| Compound | System | Method | Remark | Result |
|---|---|---|---|---|
| NH2 adsorbed on TiN(111), with a full layer of F in the places of the next N | coverage 1.08 per nm², intact | rev-vdW-DF2 | not checked against measurements; an idealized termination; a bond of the surface opens | adsorption energy (negative if bound) -1.90 eV |
| Ni(Me-amd)2 adsorbed on Al/Ni-terminated NiAl(110) precovered with 1.8 CH3CH(CH2)CH3 per nm² | 1.64 nm² cell, Me-amd: N,N'-dimethylacetamidinate | rev-vdW-DF2 | this method missed its lab check on clean surfaces | adsorption energy E_ads (negative = bound) -3.35 eV; E_ads − E_ads(clean surface), positive if weaker -0.02 eV |